PBEsol predicts that the Nb₃B₄(100) surface (Immm) (7.8 Å film) has a γ_surf of 3.54 J m⁻².
LDA gives the ordered Sc₀.₂In₀.₆Al₀.₂N(100) surface (Imm2) (6.9 Å film) (remark: doubtful: it includes the strain energy of another functional's geometry) a γ_surf of 1.65 J m⁻².
LDA predicts that the Ca₆NiSb₂(10-10) surface (P-62m) (7.1 Å film) (remark: doubtful: it includes the strain energy of another functional's geometry) has a γ_surf of 0.68 J m⁻².
PET-OMat-S (machine-learned potential) gives the hexagonal InN(10-10) surface (9.2 Å film) a γ_surf of 1.18 J m⁻².
HSEsol predicts that the V₈W(101) surface (I4/mmm) (11.3 Å film) (remark: doubtful: it includes the strain energy of another functional's geometry) has a γ_surf of 2.96 J m⁻².
MACE-MPA-0 (machine-learned potential) gives the (100) surface of Ru5Rh (C2/m) (9.4 Å film) a γ_surf of 2.88 J m⁻².
r²SCAN+SOC gives the MoRuAl(110) surface (I4mm) (10.4 Å film) a γ_surf of 2.57 J m⁻².
r2SCAN predicts that the (100) surface of Pt2GeSn (Pmmn) (6.0 Å film) has a γ_surf of 1.09 J m⁻².
PBEsol predicts that the (11-20) surface of SrMgZn2Ge2 (P-3m1) (4.3 Å film) has a γ_surf of 0.80 J m⁻².
r²SCAN+SOC gives the MgSc₂Au₄In(11-20) surface (R-3m) (9.4 Å film) (remark: doubtful: it includes the strain energy of another functional's geometry) a γ_surf of 1.11 J m⁻².
PBEsol gives the CsRbPdSe₂(100) surface (Imm2) (3.8 Å film) a γ_surf of 0.53 J m⁻².
MACE-MPA-0 (machine-learned potential) predicts that the (10-11) surface of Ni6Ga8Al (R-3) (11.1 Å film) has a γ_surf of 1.38 J m⁻².
PBEsol predicts that the CeSbTe(001) surface (P4/nmm) (9.0 Å film) has a γ_surf of 0.40 J m⁻².
PBEsol predicts that the Mo₆Ni₇(10-11) surface (R-3m) (4.0 Å film) has a γ_surf of 2.97 J m⁻².
r2SCAN gives the Ba₅SnS₆(010) surface (C2/m) (19.9 Å film) a γ_surf of 0.62 J m⁻².
Experimentally, Fe2O3 (R-3c) has a mean surface energy of 1.35 J/m² (300 K). MACE-MPA-0 (machine-learned potential) gives the Rh2O3(II)-type Fe₂O₃(100) surface (Pbcn) (3.4 Å film) a γ_surf of 0.83 J m⁻².
HSE06 predicts that the (100) surface of BaMgPt2Al (I-4m2) (4.3 Å film) (remark: doubtful: it includes the strain energy of another functional's geometry) has a γ_surf of 0.83 J m⁻².
r2SCAN gives the CuO(100) surface (I4/m) (6.8 Å film) a γ_surf of 0.58 J m⁻².
optB88-vdW gives the RhNiCuGa(110) surface (F-43m) (6.1 Å film) (remark: doubtful: it includes the strain energy of another functional's geometry) a γ_surf of 1.93 J m⁻².
HSEsol predicts that the perovskite CaRuO₃(001) surface (10.6 Å film) (remark: doubtful: it includes the strain energy of another functional's geometry) has a γ_surf of 1.46 J m⁻².
vdW-DF-C09 gives the Zr₃Zn₄In₂(010) surface (C2/m) (8.8 Å film) (remark: doubtful: it includes the strain energy of another functional's geometry) a γ_surf of 1.86 J m⁻².
BEEF-vdW predicts that the GeO₂(010) surface (Pna2₁) (10.8 Å film) (remark: doubtful: it includes the strain energy of another functional's geometry) has a γ_surf of 1.32 J m⁻².
PBEsol gives the TiRuRhZn(110) surface (P4mm) (6.5 Å film) a γ_surf of 2.33 J m⁻².
PBEsol predicts that the YbF₃(010) surface (Pnma) (16.9 Å film) has a γ_surf of 0.46 J m⁻².